Compound & Space group & System & Theory & Remark & Net spin on all the Ga atoms [electrons] & Net spin on all the H atoms [electrons] & Net spin on all the P atoms [electrons] & Net spin on all the Zn atoms [electrons] \\
\hline
zincblende gallium phosphide & F-43m, no. 216 & Zn_{Ga}–H_{i} center, spin-1/2 center with charge -1, near-Cs symmetry & HSE06 hybrid DFT & this charge is never the stable one & 0.42 & 0.21 & 0.34 & 0.03 \\